r²SCAN+rVV10//rev-vdW-DF2 gives an adlayer of TiCp on Si-terminated C49-TiSi2(021) (axes a < c < b) (cell cross-section 1.36 nm^2) (remark: not checked against measurements) an average formation energy per adsorbate at a coverage of 2.9 nm⁻², relative to bulk Ti and gas-phase CH4 and H2 of 3.74 eV.
RPBE//rev-vdW-DF2 predicts that SiH3(ads) on Mo(110) (cell cross-section 1.12 nm^2) (remark: at best metastable in rev-vdW-DF2) has an adlayer formation energy per adsorbate at 3.6/nm², with gaseous SiH4 and H2 as reference states of -1.63 eV, an adlayer formation energy per adsorbate at 4.5/nm², with gaseous SiH4 and H2 as reference states of -1.57 eV, an adlayer formation energy per adsorbate at 5.3/nm², with gaseous SiH4 and H2 as reference states of -1.51 eV, an adlayer formation energy per adsorbate at 6.2/nm², with gaseous SiH4 and H2 as reference states of -1.34 eV and an adlayer formation energy per adsorbate at 7.1/nm², with gaseous SiH4 and H2 as reference states of -1.07 eV.
r²SCAN+rVV10//rev-vdW-DF2 gives C2H5(ads) on Rh(111) (cell cross-section 1.01 nm^2) (remark: a forced packing, past saturation; the slab's lower magnetic state isn't used) an adlayer formation energy per adsorbate at 9.9/nm², with gaseous CH4 and H2 as reference states of 2.09 eV.
RPBE//rev-vdW-DF2 gives an adlayer of CH3C on Mo/Si-terminated tetragonal MoSi2(110) (1.25 nm² cell) (remark: not checked against measurements; the surface itself rearranges; at best metastable in rev-vdW-DF2; a forced packing, past saturation) an adlayer formation energy per adsorbate at 11.2/nm², with gaseous CH4 and H2 as reference states of 3.69 eV.